When an O atom (bonded to 1 In and 2 Ga; 3.43 Å from the defect) at an O vacancy (charge +2; the missing O was bonded to 2 In and 1 Ga; nearest metals In at 2.6 Å, In at 2.6 Å, Zn at 2.8 Å, In at 2.9 Å and Ga at 3.1 Å) in a-InGaZnO4 cooled at a rate of 270 × 10¹² K/s is calculated with r2SCAN (remark: such values missed their lab check; a learned potential made the glass), the oxygen-17 quadrupolar coupling C_Q is 4.62 MHz and the quadrupolar asymmetry is 0.88.